## the reaction SiH3Cl* → SiH2Cl* + H* on Si-terminated tetragonal WSi2(112) precovered with 6.4 Br per nm², 1.24 nm² cell
rev-vdW-DF2 results
remark: the layer has a lower arrangement that the search missed; the surface itself rearranges; the layer rearranges into a higher form than its reference, and a lower one may exist
Si-H distance in the transition state (breaking bond): 2.18 Å
magnitude of the transition state's imaginary frequency (rigid slab): 86 cm-1
net Bader charge on the adsorbate in the transition state: -0.43 e
zero-point correction to the forward barrier: -0.07 eV

## the reaction SiH2I2* → SiHI2* + H* on Si-terminated tetragonal MoSi2(112) precovered with 1.8 C6H6 per nm², 1.65 nm² cell
rev-vdW-DF2 results
Si-H distance in the transition state (breaking bond): 1.56 Å
magnitude of the transition state's imaginary frequency (rigid slab): 135 cm-1
net Bader charge on the adsorbate in the transition state: -0.23 e
zero-point correction to the forward barrier: -0.07 eV